W4SrO12 (Im-3m), neutral W vacancy defect, 34-atom supercell, referenced to the pure elements | r2SCAN | defect formation enthalpy ΔH_f: 13.27 eV
ordered PbSe0.75Te0.25 (I4/mmm), neutral Pb on the Se site (site 2 of 2), 40-atom supercell, referenced to the pure elements | r2SCAN+SOC (remark: doubtful: it includes the strain energy of another functional's geometry) | defect formation enthalpy ΔH_f: 2.24 eV
AlNaSe2 (C2/m), neutral Se vacancy defect (3-fold site), 32-atom supercell, referenced to the pure elements | LDA (remark: doubtful: it includes the strain energy of another functional's geometry) | defect formation enthalpy ΔH_f: 3.21 eV
TlKSe2 (I4/mcm), neutral Ne at an interstitial site, 32-atom supercell, referenced to the pure elements | HSE06 (remark: doubtful: it includes the strain energy of another functional's geometry) | defect formation enthalpy ΔH_f: 1.27 eV
ordered CsCl0.75Br0.25 (I4/mmm), neutral Cl vacancy defect (site 1 of 2), 32-atom supercell, referenced to the pure elements | r2SCAN | defect formation enthalpy ΔH_f: 4.67 eV
ZrSc4O (P-1), neutral Zr self-interstitial, 36-atom supercell, referenced to the pure elements | LDA (remark: doubtful: it includes the strain energy of another functional's geometry) | defect formation enthalpy ΔH_f: 1.22 eV
Sn3TiS6Se2 (P3m1), neutral Sn vacancy defect (site 3 of 3), 36-atom supercell, referenced to the pure elements | LDA (remark: doubtful: it includes the strain energy of another functional's geometry) | defect formation enthalpy ΔH_f: 4.23 eV
Fe3Sr4LiO12 (Im-3m), neutral O self-interstitial, 40-atom supercell, referenced to the pure elements | HSE06 (remark: doubtful: it includes the strain energy of another functional's geometry) | defect formation enthalpy ΔH_f: -0.02 eV
Zn2IrY3Mg3 (P31m), neutral Zn on the Y site, 27-atom supercell, referenced to the pure elements | HSE06 (remark: doubtful: it includes the strain energy of another functional's geometry) | defect formation enthalpy ΔH_f: 1.21 eV
Bi4Hf5 (I4/m), neutral Bi self-interstitial, 27-atom cell, Bi-rich growth conditions | HSE06 (remark: doubtful: it includes the strain energy of another functional's geometry) | defect formation enthalpy ΔH_f: 2.30 eV
epsilon-Ti2N, neutral H at an interstitial site, 24-atom cell, Ti-rich growth conditions | revTPSS (remark: doubtful: it includes the strain energy of another functional's geometry) | defect formation enthalpy ΔH_f: -0.53 eV
Ni5PdSe8 (I-4m2), neutral Ni vacancy defect (4-fold site), 28-atom supercell, referenced to the pure elements | HSE06 (remark: doubtful: it includes the strain energy of another functional's geometry) | defect formation enthalpy ΔH_f: 0.40 eV
PdFe3Ti4 (P4/mmm), neutral Ti on the Fe site (site 2 of 3), 32-atom supercell, referenced to the pure elements | PBEsol | defect formation enthalpy ΔH_f: 0.85 eV
LaRh2ZnSi (P4/nmm), neutral Si vacancy, 30-atom cell, from the pure elements | HSE06 (remark: doubtful: it includes the strain energy of another functional's geometry) | defect formation enthalpy ΔH_f: 3.62 eV
Na2CdSnO4 (P2/m), neutral Sn-on-Cd antisite, 32-atom cell, from the pure elements | LDA (remark: doubtful: it includes the strain energy of another functional's geometry) | defect formation enthalpy ΔH_f: 0.80 eV
Ga2Ni2Ba (I4/mmm), neutral B at an interstitial site, 25-atom supercell, referenced to the pure elements | PET-OMat-S (machine-learned potential) | defect formation enthalpy ΔH_f: 0.20 eV
SnTaS2Se2 (P-3m1), neutral Sn on the Ta site, 24-atom supercell, referenced to the pure elements | MACE-MPA-0 (machine-learned potential) (remark: doubtful: it includes the strain energy of another functional's geometry) | defect formation enthalpy ΔH_f: 1.78 eV
SnPt6Ti (P4/mmm), neutral Ti vacancy defect, 32-atom supercell, referenced to the pure elements | HSE06 (remark: doubtful: it includes the strain energy of another functional's geometry) | defect formation enthalpy ΔH_f: 4.62 eV
FeLiO3 (R-3), neutral Li on the Fe site, 40-atom supercell, referenced to the pure elements | r2SCAN | defect formation enthalpy ΔH_f: 5.88 eV
Nb14WFe (P4/mmm), neutral Nb vacancy (site 4 of 5), 32-atom cell, from the pure elements | HSE06 (remark: doubtful: it includes the strain energy of another functional's geometry) | defect formation enthalpy ΔH_f: 1.30 eV
Ga3Ag5Sr2 (P-4m2), neutral Sr vacancy defect, 30-atom supercell, referenced to the pure elements | PET-OMAD-S (machine-learned potential) | defect formation enthalpy ΔH_f: 2.92 eV
Sb2AsS2, neutral S on the Sb site (3-fold site) in a sheet, 30-atom supercell, referenced to the pure elements | HSE06 (remark: doubtful: it includes the strain energy of another functional's geometry) | defect formation enthalpy ΔH_f: 0.97 eV
La3ScO6 (Amm2), neutral Sc-on-La antisite (site 2 of 2), 30-atom cell, from the pure elements | optB86b-vdW (remark: doubtful: it includes the strain energy of another functional's geometry) | defect formation enthalpy ΔH_f: 0.86 eV
Pt2Pu (Fd-3m), neutral Pt vacancy defect, 24-atom cell, Pt-rich growth conditions | PBEsol | defect formation enthalpy ΔH_f: 2.46 eV